V5B6 [Cmmm], (111) surface plane
functional: r2SCAN+rVV10
E_vac − EF: 4.7 eV